BaSiSe3 in C2/m, Al substituting for Si, 1 in 8
functional: DFT (r2SCAN)
lattice constant a: 11.41 Å
lattice constant b: 9.568 Å
lattice constant c: 5.325 Å
mean distance from the doped site to its 4 nearest neighbours: 2.369 Å
change in volume per atom: -0.416 %